DFT results

formula & symmetry & system & method & remark & isotropic ¹⁷O hyperfine constant A$_{iso}$ [MHz] & anisotropic ¹⁷O hyperfine coupling constant b (A∥ = a + 2b) [MHz] & ¹⁷O quadrupole coupling constant [MHz] & net unpaired spin inside the atomic Voronoi polyhedron [electrons] \\
\hline
HfO2 & Pca21 & Al on Hf's site next to F on O's site, charge +1, spin 1/2, on the O site with 3 Hf at a mean 2.10 Å, about C1 symmetry, nucleus: O with 1 Al at 1.89 Å and 2 Hf at 2.30 to 2.55 Å, with the most spin & PBEsol on HSE06 geometries & a lower, rearranged state exists; the electron may be partly the host's own & -31.3 & -83.8 & -7.88 & 0.550 \\